First-principles data

scandium niobium silicide ScNb₂Si (P4/mmm); DFT-HSE06; computed band gap 0.00 eV
MgYAu₂ intermetallic (P4/mmm); HSEsol; computed band gap 0.00 eV
AuCu₄In intermetallic (F4̄3m); HSEsol; computed band gap 0.00 eV
CGe₂Si₂ (R3m); optB86b-vdW; computed band gap 0.00 eV
YCuO2 (C2/m); DD-r2SCANH; computed band gap 4.55 eV [expt.: YCuO2 (phase not stated): optical gap = 3.5 eV]
gamma′-GaSe (R-3m), at 1 GPa; MVS; computed band gap 1.92 eV [expt.: GaSe (β) at ambient pressure: band gap = 2.1 eV (single crystal)]
BaLu3 (P4/mmm), on the lattice of BaLa3; BEEF-vdW; computed band gap 0.00 eV
Au3Zn (P63/mmc); PBEsol+SOC; computed band gap 0.00 eV
La₂Ti₂GeO₉ (C2/m); HISS; computed band gap 5.16 eV
VRh intermetallic (Cmmm), (100) biaxial strain, ε∥ = +4.5%, ε⊥ = 0; DFT-HSE06; computed band gap 0.00 eV
In₃GaP₂As₂ (Amm2); DFT-HSE06; computed band gap 0.78 eV
SrCaCl2Br2 (P-1); DFT-r2SCAN; computed band gap 5.67 eV
HfAu (P4/mmm); N12; computed band gap 0.00 eV
N3Cl (Cmc21), at 8 GPa; HISS; computed band gap 3.99 eV
Ca₄Au₄As₃P (Cm); DFT-r2SCAN (remark: doubtful); computed band gap 0.00 eV
magnesium zinc oxide Mg₂Zn₃O₅ (I4/mmm); WC; computed band gap 1.61 eV [expt.: Zn0.6Mg0.4O (alloy, wurtzite, P63mc): optical gap = 4.35 eV (film, 298 K, approximate, excitonic absorption edge, barrier layers, optical transmittance)]